Calculated properties

GGA-PBEsol gives a germanium atom occupying a silicon lattice site (GeSi) in orthorhombic YCuSi in Pmmm (1 in every 8 substituted) an average DOS within approximately ±0.4 eV of the Fermi level of 0.482 states/eV per atom.